When Nb_Mo[0] in tetragonal Mo2 Nb1 Si8 W1 (No. 139) (24-atom simulation cell, with respect to the elemental phases) is calculated with r2SCAN meta-GGA, the energy of formation is 0.2 eV.
We ran vdW-DF2 on Va_Cs[0] in cubic Cd1 Cl6 Cs2 Sr1 (No. 225) (30-atom simulation cell, with respect to the elemental phases) (remark: doubtful: it includes the strain energy of another functional's geometry) and found that its energy of formation is 6.2 eV.